Calculations on Zn4SeTe3 (R3m) with LDA (remark: doubtful: it includes the strain energy of another functional's geometry) yield an energy of formation of -0.43 eV per atom. With r²SCAN, we obtain for Rb2CsTeH (P4/mmm) an energy of formation of -0.84 eV per atom. Calculations on BaHfSe3 (R-3c) with r2SCAN+SOC (remark: doubtful: it includes the strain energy of another functional's geometry) yield an energy of formation of -1.88 eV per atom. Calculations on HfTi3N4 (Pmm2) with r²SCAN yield an energy of formation of -1.81 eV per atom.